Calculated properties

When a vacant Rh site (VRh) in Rh2Si in Pnma, no. 62 (site with mult. 4 and site symm. .m., lowest in energy of those found) is calculated with r²SCAN + dilute-defect thermodynamics with r²SCAN vibrations (remark: this method missed its lab check on diffusion in compounds), the log10 of the equilibrium concentration per lattice site at 400 °C (stoichiometric crystal) is -10.3, the log10 of the equilibrium concentration per lattice site at 400 °C (0.2 at.% excess Rh) is -13.0 and the log10 of the equilibrium concentration per lattice site at 400 °C (0.2 at.% excess Si) is -5.1.

We ran r²SCAN + dilute-defect thermodynamics with r²SCAN vibrations on the Ca self-interstitial (Ca_i) in Al4Ca in I4/mmm, no. 139 (Ca-Ca dumbbell on the Ca site, approximately along ⟨001⟩) (remark: not checked against measurements) and found that its log10 of the equilibrium concentration per lattice site at 400 °C (stoichiometric crystal) is -27.5, its log10 of the equilibrium concentration per lattice site at 400 °C (0.2 at.% excess Al) is -30.9 and its log10 of the equilibrium concentration per lattice site at 400 °C (0.2 at.% excess Ca) is -14.5.

We ran r²SCAN + dilute-defect thermodynamics with r²SCAN vibrations on hafnium antisite on the aluminum site paired with aluminum interstitial in HfAl in Cmcm, no. 63 (most stable of the geometries considered) (remark: not checked against measurements) and found that its log10 of the equilibrium concentration per lattice site at 400 °C (stoichiometric crystal) is -28.5, its log10 of the equilibrium concentration per lattice site at 400 °C (0.2 at.% excess Al) is -31.9 and its log10 of the equilibrium concentration per lattice site at 400 °C (0.2 at.% excess Hf) is -25.0.

When a vacant Ni site (VNi) in trinickel silicide in Pm-3m, no. 221 is calculated with RPBE + dilute-defect thermodynamics with r²SCAN vibrations (remark: the same calculation in r2SCAN missed its lab check on diffusion in compounds; uses lower magnetic states in which it wasn't relaxed), the log10 of the equilibrium concentration per lattice site at 400 °C (stoichiometric crystal) is -9.4, the log10 of the equilibrium concentration per lattice site at 400 °C (0.2 at.% excess Ni) is -10.6 and the log10 of the equilibrium concentration per lattice site at 400 °C (0.2 at.% excess Si) is -8.3.

We ran r²SCAN + dilute-defect thermodynamics with r²SCAN vibrations on interstitial Ca in CaSi in Cmcm (in an open site, not as a dumbbell, lowest such form found) (remark: not checked against measurements; uses lower magnetic states in which it wasn't relaxed) and found that its log10 of the equilibrium concentration per lattice site at 400 °C (stoichiometric crystal) is -28.1, its log10 of the equilibrium concentration per lattice site at 400 °C (0.2 at.% excess Ca) is -20.4 and its log10 of the equilibrium concentration per lattice site at 400 °C (0.2 at.% excess Si) is -34.5.

We ran r²SCAN + dilute-defect thermodynamics with r²SCAN vibrations on the Ru self-interstitial (Ru_i) in Ru2Si in Pnma, no. 62 (Ru-Ru dumbbell on the Ru site, approximately along ⟨010⟩) (remark: not checked against measurements) and found that its log10 of the equilibrium concentration per lattice site at 400 °C (stoichiometric crystal) is -29.1, its log10 of the equilibrium concentration per lattice site at 400 °C (0.2 at.% excess Ru) is -27.5 and its log10 of the equilibrium concentration per lattice site at 400 °C (0.2 at.% excess Si) is -30.7.

When Cu on Al's site in Cu2Al3 in P-3m1 (site of multiplicity 2 and symmetry 3m.) is calculated with PBEsol + dilute-defect thermodynamics with r²SCAN vibrations (remark: not checked against measurements), the log10 of the equilibrium concentration per lattice site at 400 °C (stoichiometric crystal) is -2.3, the log10 of the equilibrium concentration per lattice site at 400 °C (0.2 at.% excess Al) is -2.3 and the log10 of the equilibrium concentration per lattice site at 400 °C (0.2 at.% excess Cu) is -2.2.

We ran RPBE + dilute-defect thermodynamics with r²SCAN vibrations on a vacant Si site (VSi) in cobalt monosilicide in P213, no. 198 (remark: the same calculation in r2SCAN missed its lab check on diffusion in compounds; the vibrations' electronic state is unsure) and found that its log10 of the equilibrium concentration per lattice site at 400 °C (stoichiometric crystal) is -11.1, its log10 of the equilibrium concentration per lattice site at 400 °C (0.2 at.% excess Co) is -8.4 and its log10 of the equilibrium concentration per lattice site at 400 °C (0.2 at.% excess Si) is -16.7.

We ran RPBE + dilute-defect thermodynamics with r²SCAN vibrations on the Si self-interstitial (Si_i) in nickel disilicide in Fm-3m, no. 225 (most favourable hollow-site position identified, excluding dumbbell configurations) (remark: not checked against measurements; which defect holds an off-stoichiometry is unsure) and found that its log10 of the equilibrium concentration per lattice site at 400 °C (stoichiometric crystal) is -19.4, its log10 of the equilibrium concentration per lattice site at 400 °C (0.2 at.% excess Ni) is -20.4 and its log10 of the equilibrium concentration per lattice site at 400 °C (0.2 at.% excess Si) is -18.1.

We ran PBEsol + dilute-defect thermodynamics with r²SCAN vibrations on Ni on the Al site (NiAl) in Ni2Al3 in P-3m1, no. 164 (Wyckoff multiplicity 1, site symmetry -3m.) (remark: not checked against measurements) and found that its log10 of the equilibrium concentration per lattice site at 400 °C (stoichiometric crystal) is -20.2, its log10 of the equilibrium concentration per lattice site at 400 °C (0.2 at.% excess Al) is -21.8 and its log10 of the equilibrium concentration per lattice site at 400 °C (0.2 at.% excess Ni) is -17.8.

We ran PBEsol + dilute-defect thermodynamics with r²SCAN vibrations on W on Si's site in W5Si3 in I4/mcm (site of multiplicity 4 and symmetry 422) (remark: not checked against measurements) and found that its log10 of the equilibrium concentration per lattice site at 400 °C (stoichiometric crystal) is -13.2, its log10 of the equilibrium concentration per lattice site at 400 °C (0.2 at.% excess Si) is -19.1 and its log10 of the equilibrium concentration per lattice site at 400 °C (0.2 at.% excess W) is -10.2.

We ran r²SCAN + dilute-defect thermodynamics with r²SCAN vibrations on interstitial Y in YSi in Cmcm (in an open site, not as a dumbbell, lowest such form found) (remark: not checked against measurements; uses lower magnetic states in which it wasn't relaxed) and found that its log10 of the equilibrium concentration per lattice site at 400 °C (stoichiometric crystal) is -47.2, its log10 of the equilibrium concentration per lattice site at 400 °C (0.2 at.% excess Si) is -55.2 and its log10 of the equilibrium concentration per lattice site at 400 °C (0.2 at.% excess Y) is -34.7.

We ran r²SCAN + dilute-defect thermodynamics with r²SCAN vibrations on a vacant Rh site (VRh) in rhodium aluminide in Pm-3m, no. 221 (remark: this method missed its lab check on diffusion in compounds) and found that its log10 of the equilibrium concentration per lattice site at 400 °C (stoichiometric crystal) is -7.7, its log10 of the equilibrium concentration per lattice site at 400 °C (0.2 at.% excess Al) is -2.4 and its log10 of the equilibrium concentration per lattice site at 400 °C (0.2 at.% excess Rh) is -13.1.

We ran PBEsol + dilute-defect thermodynamics with r²SCAN vibrations on interstitial Al in IrAl in Pm-3m (Al-Ir dumbbell on Ir's site, oriented about ⟨110⟩) (remark: not checked against measurements; pairs of vacancies form at almost no cost in this crystal) and found that its log10 of the equilibrium concentration per lattice site at 400 °C (stoichiometric crystal) is -58.8, its log10 of the equilibrium concentration per lattice site at 400 °C (0.2 at.% excess Al) is -58.1 and its log10 of the equilibrium concentration per lattice site at 400 °C (0.2 at.% excess Ir) is -59.5.

We ran PBEsol + dilute-defect thermodynamics with r²SCAN vibrations on the Al self-interstitial (Al_i) in niobium trialuminide in I4/mmm, no. 139 (Al-Al split interstitial at an Al site, axis close to ⟨001⟩, Al3Ti-type (D0_22) structure) (remark: not checked against measurements) and found that its log10 of the equilibrium concentration per lattice site at 400 °C (stoichiometric crystal) is -26.7, its log10 of the equilibrium concentration per lattice site at 400 °C (0.2 at.% excess Al) is -23.4 and its log10 of the equilibrium concentration per lattice site at 400 °C (0.2 at.% excess Nb) is -29.2.

When Si on Ti's site in TiSi2 in Cmcm is calculated with r²SCAN + dilute-defect thermodynamics with r²SCAN vibrations (remark: not checked against measurements), the log10 of the equilibrium concentration per lattice site at 400 °C (stoichiometric crystal) is -18.2, the log10 of the equilibrium concentration per lattice site at 400 °C (0.2 at.% excess Si) is -11.7 and the log10 of the equilibrium concentration per lattice site at 400 °C (0.2 at.% excess Ti) is -30.8.

We ran PBEsol + dilute-defect thermodynamics with r²SCAN vibrations on a vacant Au site (VAu) in purple plague in Fm-3m, no. 225 (remark: the same calculation in r2SCAN missed its lab check on diffusion in compounds) and found that its log10 of the equilibrium concentration per lattice site at 400 °C (stoichiometric crystal) is -12.4, its log10 of the equilibrium concentration per lattice site at 400 °C (0.2 at.% excess Al) is -7.9 and its log10 of the equilibrium concentration per lattice site at 400 °C (0.2 at.% excess Au) is -17.0.

We ran r²SCAN + dilute-defect thermodynamics with r²SCAN vibrations on the Ni self-interstitial (Ni_i) in nickel monoaluminide in Pm-3m, no. 221 (Ni-Ni dumbbell on the Ni site, approximately along ⟨101⟩) (remark: not checked against measurements) and found that its log10 of the equilibrium concentration per lattice site at 400 °C (stoichiometric crystal) is -26.7, its log10 of the equilibrium concentration per lattice site at 400 °C (0.2 at.% excess Al) is -29.8 and its log10 of the equilibrium concentration per lattice site at 400 °C (0.2 at.% excess Ni) is -25.2.

We ran r²SCAN + dilute-defect thermodynamics with r²SCAN vibrations on a vacant Pt site (VPt) in platinum dialuminide in Fm-3m, no. 225 (remark: this method missed its lab check on diffusion in compounds) and found that its log10 of the equilibrium concentration per lattice site at 400 °C (stoichiometric crystal) is -13.6, its log10 of the equilibrium concentration per lattice site at 400 °C (0.2 at.% excess Al) is -9.3 and its log10 of the equilibrium concentration per lattice site at 400 °C (0.2 at.% excess Pt) is -15.8.

We ran PBEsol + dilute-defect thermodynamics with r²SCAN vibrations on the Co self-interstitial (Co_i) in cobalt disilicide in Fm-3m, no. 225 (most favourable hollow-site position identified, excluding dumbbell configurations) (remark: not checked against measurements; the vibrations may not be converged with the k-points) and found that its log10 of the equilibrium concentration per lattice site at 400 °C (stoichiometric crystal) is -6.0, its log10 of the equilibrium concentration per lattice site at 400 °C (0.2 at.% excess Co) is -2.5 and its log10 of the equilibrium concentration per lattice site at 400 °C (0.2 at.% excess Si) is -8.6.

We ran r²SCAN + dilute-defect thermodynamics with r²SCAN vibrations on Ca on the Si site (CaSi) in calcium disilicide in R-3m, no. 166 (site of multiplicity 6 and symmetry 3m, lowest such form found) (remark: not checked against measurements) and found that its log10 of the equilibrium concentration per lattice site at 400 °C (stoichiometric crystal) is -28.7, its log10 of the equilibrium concentration per lattice site at 400 °C (0.2 at.% excess Ca) is -15.5 and its log10 of the equilibrium concentration per lattice site at 400 °C (0.2 at.% excess Si) is -35.4.

When a vacant Si site (VSi) in ditantalum silicide in I4/mcm, no. 140 is calculated with PBEsol + dilute-defect thermodynamics with r²SCAN vibrations (remark: the same calculation in r2SCAN missed its lab check on diffusion in compounds), the log10 of the equilibrium concentration per lattice site at 400 °C (stoichiometric crystal) is -17.3, the log10 of the equilibrium concentration per lattice site at 400 °C (0.2 at.% excess Si) is -27.1 and the log10 of the equilibrium concentration per lattice site at 400 °C (0.2 at.% excess Ta) is -4.1.

We ran RPBE + dilute-defect thermodynamics with r²SCAN vibrations on Al on the Ni site (AlNi) in Ni5Al3 in Cmmm, no. 65 (D2h site of multiplicity 2, lattice parameter a smaller than b) (remark: not checked against measurements) and found that its log10 of the equilibrium concentration per lattice site at 400 °C (stoichiometric crystal) is -3.8, its log10 of the equilibrium concentration per lattice site at 400 °C (0.2 at.% excess Al) is -2.7 and its log10 of the equilibrium concentration per lattice site at 400 °C (0.2 at.% excess Ni) is -4.9.

When W on the Al site (WAl) in Al5W in P6322, no. 182 (lowest such form found on a site of symmetry 3.2 and multiplicity 2) is calculated with PBEsol + dilute-defect thermodynamics with r²SCAN vibrations (remark: not checked against measurements), the log10 of the equilibrium concentration per lattice site at 400 °C (stoichiometric crystal) is -10.8, the log10 of the equilibrium concentration per lattice site at 400 °C (0.2 at.% excess Al) is -18.6 and the log10 of the equilibrium concentration per lattice site at 400 °C (0.2 at.% excess W) is -2.7.

We ran r²SCAN + dilute-defect thermodynamics with r²SCAN vibrations on Zr on the Si site (ZrSi) in zirconium disilicide in Cmcm, no. 63 (Wyckoff site with 4 equivalent positions per conventional cell, point symmetry m2m, lowest such form identified) (remark: not checked against measurements) and found that its log10 of the equilibrium concentration per lattice site at 400 °C (stoichiometric crystal) is -28.2, its log10 of the equilibrium concentration per lattice site at 400 °C (0.2 at.% excess Si) is -36.8 and its log10 of the equilibrium concentration per lattice site at 400 °C (0.2 at.% excess Zr) is -11.0.

When a monovacancy (VAl) in aluminum in Fm-3m, no. 225 is calculated with r²SCAN + dilute-defect thermodynamics with r²SCAN vibrations (remark: this method missed its lab check on diffusion in compounds, but not in pure metals), the log10 of the equilibrium concentration per lattice site at 400 °C is -4.9.

When interstitial Si in Mo5Si3 in I4/mcm (Si-Si dumbbell on Si's site, oriented about ⟨001⟩) is calculated with r²SCAN + dilute-defect thermodynamics with r²SCAN vibrations (remark: not checked against measurements), the log10 of the equilibrium concentration per lattice site at 400 °C (stoichiometric crystal) is -33.0, the log10 of the equilibrium concentration per lattice site at 400 °C (0.2 at.% excess Mo) is -37.0 and the log10 of the equilibrium concentration per lattice site at 400 °C (0.2 at.% excess Si) is -28.5.

When Pt vacancy in Pt2Al3 in P-3m1 is calculated with PBEsol + dilute-defect thermodynamics with r²SCAN vibrations (remark: the same calculation in r2SCAN missed its lab check on diffusion in compounds), the log10 of the equilibrium concentration per lattice site at 400 °C (stoichiometric crystal) is -10.9, the log10 of the equilibrium concentration per lattice site at 400 °C (0.2 at.% excess Al) is -5.3 and the log10 of the equilibrium concentration per lattice site at 400 °C (0.2 at.% excess Pt) is -17.2.

When a vacant Cu site (VCu) in Cu3Al in Pmmn, no. 59 (4-fold Wyckoff position with m.. symmetry, in the setting with a < b) is calculated with r²SCAN + dilute-defect thermodynamics with r²SCAN vibrations (remark: this method missed its lab check on diffusion in compounds), the log10 of the equilibrium concentration per lattice site at 400 °C (stoichiometric crystal) is -7.9, the log10 of the equilibrium concentration per lattice site at 400 °C (0.2 at.% excess Al) is -7.8 and the log10 of the equilibrium concentration per lattice site at 400 °C (0.2 at.% excess Cu) is -8.0.

We ran RPBE + dilute-defect thermodynamics with r²SCAN vibrations on Zr vacancy in Zr4Al3 in P6/mmm (site of multiplicity 2 and symmetry -6m2) (remark: the same calculation in r2SCAN missed its lab check on diffusion in compounds) and found that its log10 of the equilibrium concentration per lattice site at 400 °C (stoichiometric crystal) is -25.2, its log10 of the equilibrium concentration per lattice site at 400 °C (0.2 at.% excess Al) is -22.3 and its log10 of the equilibrium concentration per lattice site at 400 °C (0.2 at.% excess Zr) is -28.2.

We ran PBEsol + dilute-defect thermodynamics with r²SCAN vibrations on aluminum antisite on the nickel site paired with nickel interstitial in Al3Ni in Pnma, no. 62 (most stable of the geometries considered) (remark: not checked against measurements) and found that its log10 of the equilibrium concentration per lattice site at 400 °C (stoichiometric crystal) is -14.0, its log10 of the equilibrium concentration per lattice site at 400 °C (0.2 at.% excess Al) is -12.4 and its log10 of the equilibrium concentration per lattice site at 400 °C (0.2 at.% excess Ni) is -15.1.

We ran RPBE + dilute-defect thermodynamics with r²SCAN vibrations on the Ni self-interstitial (Ni_i) in nickel monosilicide in Pnma, no. 62 (most favourable hollow-site position identified, excluding dumbbell configurations) (remark: not checked against measurements) and found that its log10 of the equilibrium concentration per lattice site at 400 °C (stoichiometric crystal) is -8.3, its log10 of the equilibrium concentration per lattice site at 400 °C (0.2 at.% excess Ni) is -3.6 and its log10 of the equilibrium concentration per lattice site at 400 °C (0.2 at.% excess Si) is -13.5.